First-principles data

Calculations on monoclinic BaCrTeO6 in C2 with r²SCAN+U yield a D_calc of 5.16 g/cm^3 and a ΔE vs. competing phases of 19 meV per atom.
Calculations on Pb2Fe5O9 in C2/m with r²SCAN+U yield a D_calc of 6.03 g/cm^3.
With PBE, we obtain for tetragonal CeAu4In2 in I4/mmm a D_calc of 12.78 g/cm^3, a ΔE vs. competing phases of 25 meV per atom, an atomisation energy per atom of 3.46 eV atom⁻¹ and a DOS at E_F of 1.52 per eV per atom.
With r2SCAN, we obtain for monoclinic dilithium hexafluorozirconate in C2/c a D_calc of 3.98 g/cm^3, a ΔE vs. competing phases of 37 meV per atom and an atomisation energy per atom of 5.22 eV atom⁻¹.
With r²SCAN+rVV10, we obtain for trigonal CsCuCl2 in P3_221 a D_calc of 3.72 g/cm^3, a ΔE vs. competing phases of 50 meV per atom and an atomisation energy per atom of 3.35 eV atom⁻¹.
Calculations on cubic Ra2AcBiO6 in Fm-3m with PBEsol yield a D_calc of 9.02 g/cm^3.
With r²SCAN+rVV10, we obtain for Mn5As2Te2 in P-3m1 a D_calc of 5.44 g/cm^3, a ΔE vs. competing phases of 43 meV per atom and an atomisation energy per atom of 3.59 eV atom⁻¹.
In the lab, VSi2 (P6422) shows a density of 4.63 g/cm³ (C40). Calculations on C40 vanadium disilicide in P6_422 with PBE yield a D_calc of 4.64 g/cm^3, a ΔE vs. competing phases of -151 meV per atom, an atomisation energy per atom of 5.32 eV atom⁻¹ and a DOS at E_F of 0.70 per eV per atom.
With r2SCAN, we obtain for AcBiFe2O6 in Cm a D_calc of 8.40 g/cm^3, a ΔE vs. competing phases of 5 meV per atom and an atomisation energy per atom of 5.35 eV atom⁻¹.
Calculations on orthorhombic KCuMn3Se4 in Cmme with r2SCAN yield a D_calc of 4.08 g/cm^3 and an atomisation energy per atom of 3.65 eV atom⁻¹.
Calculations on NaZn13-type LaCu13 with r²SCAN+rVV10 yield a D_calc of 8.59 g/cm^3, a ΔE vs. competing phases of -14 meV per atom, an atomisation energy per atom of 4.21 eV atom⁻¹ and a DOS at E_F of 0.32 per eV per atom.
Experimentally, RhAs2 (P21/c) has a density of 8.15 g/cm³ (arsenopyrite, 298 K). With PBE, we obtain for monoclinic rhodium diarsenide in P2_1/c a D_calc of 7.85 g/cm^3, a ΔE vs. competing phases of -55 meV per atom and an atomisation energy per atom of 4.39 eV atom⁻¹.
With r2SCAN, we obtain for tetragonal TlMn2Te2 in I4/mmm a D_calc of 6.80 g/cm^3, a ΔE vs. competing phases of 94 meV per atom, an atomisation energy per atom of 3.01 eV atom⁻¹ and a DOS at E_F of 0.61 per eV per atom.
Calculations on orthorhombic Lu2TiO5 in Pnma with r2SCAN yield a D_calc of 7.76 g/cm^3, a ΔE vs. competing phases of -4 meV per atom and an atomisation energy per atom of 7.14 eV atom⁻¹.
Calculations on tetragonal CuZn2InSe4 in I-42m with r²SCAN+rVV10 yield a D_calc of 5.57 g/cm^3, a ΔE vs. competing phases of 5 meV per atom and an atomisation energy per atom of 3.30 eV atom⁻¹.
Calculations on monoclinic KBePdF5 in C2/c with r2SCAN yield a D_calc of 3.66 g/cm^3 and an atomisation energy per atom of 4.26 eV atom⁻¹.